Calculated properties

## BaSb2B2O7 (R32, #155)
r²SCAN results
gap slope with pressure: -36.7 meV/GPa
theoretical gap slope with log volume: 2.83 eV
theoretical least direct gap slope with log volume: 3.37 eV
hydrostatic bulk modulus: 77.2 GPa

## Y2ZnSe (Cmcm, #63)
r²SCAN results
unscreened plasma energy of free electrons: 3.17 eV
least unscreened plasma energy over polarisations: 2.60 eV
lowest plasmon: 14.32 eV
plasmonic quality −ε1/ε2 at 633 nm: 0.60
sunlight absorbed by an opaque piece: 46 %
daylight through a 10 nm film: 56 %

## C22H24Er2O16 (P-1, #2)
r2SCAN+rVV10 results
electrons per atom (filled shells, O 2p): 4.8
band centre from the valence band top (filled shells, O 2p): -3.26 eV

## CaPd6Bi (P4/mmm)
r²SCAN results
elastic constant (C11): 167 GPa
elastic constant (C12): 102 GPa
elastic constant (C13): 108 GPa
elastic constant (C33): 162 GPa
elastic constant (C44): 60.6 GPa
elastic constant (C66): 49.7 GPa

## PuO(CO3) (P6_3/mmc, #194)
r2SCAN shifted to the HSE06 gap results
refractive index at 589 nm (across c): 1.76
refractive index at 589 nm (along c): 1.99

## TiNiRhAu (Pmmm)
r²SCAN results
elastic constant (C44): 118 GPa
elastic constant (C55): 138 GPa
elastic constant (C66): 129 GPa

## PdPt2Zn (P4/mmm, #123)
r²SCAN results
mean Bader basin volume (Pd): 14.5 Å³
mean Bader basin volume (Pt): 17.1 Å³
mean Bader basin volume (Zn): 10.1 Å³

## Ba8GaSn2 (C2/m, #12)
r²SCAN results
theoretical band gap: 0.0 eV

## YFe2AsN (Cmcm)
r²SCAN results
plasma frequency: 1.48 eV
rms Fermi velocity: 2.19 ×10⁵ m/s
resistivity times mean free path: 52.6 ×10⁻¹⁶ Ω m²
lowest plasma frequency: 1.19 eV
highest plasma frequency: 1.90 eV
resistivity times mean free path along best axis: 35.4 ×10⁻¹⁶ Ω m²

## ordered Cs0.625K0.375Cl (R-3m, #166)
r2SCAN+rVV10 shifted to the HSE06 gap results
refractive index at long wavelengths: 1.57
electronic permittivity: 2.47
refractive index at 589 nm: 1.59
birefringence at long wavelengths: 0.001
birefringence at 589 nm: 0.002
Abbe number: 49

## Sn3W(PO4)6 (R3)
r²SCAN results
theoretical least direct gap with spin-orbit coupling: 3.03 eV

## NbWMo2B4 (Amm2, #38)
r²SCAN results
elastic constant (C11): 572 GPa
elastic constant (C12): 195 GPa
elastic constant (C13): 206 GPa
elastic constant (C22): 536 GPa
elastic constant (C23): 209 GPa
elastic constant (C33): 542 GPa

## C6H4CuN2O10 (C2/c)
r2SCAN+rVV10 results
elastic constant (C44): 16.3 GPa
elastic constant (C55): 24.8 GPa
elastic constant (C66): 8.2 GPa
elastic constant (C15): 22.6 GPa
elastic constant (C25): 2.3 GPa
elastic constant (C35): 9.4 GPa

## LaAg3F12 (R-3c)
r2SCAN + spin-orbit coupling results
valence spin splitting: 0.00 meV
valence spin splitting coefficient α: 0.00 eV Å
conduction spin splitting: 0.00 meV
conduction spin splitting coefficient α: 0.00 eV Å

## Ho2In (P6_3/mmc, #194)
r²SCAN results
interband ε2 (3 eV): 10
interband ε2 (5 eV): 7.4

## cohenite (iron carbide)
r²SCAN results
mean Bader charge (Fe): 0.44 e
mean Bader charge (C): -1.33 e